Calculated properties

HSE06 predicts that LiGe₃P₃ (I4/m, No. 87) has a computed band-gap energy of 1.9 eV.

r²SCAN predicts that CuTi₂₇N₂₁ (Cm, No. 8) has a computed band-gap energy of 0.0 eV.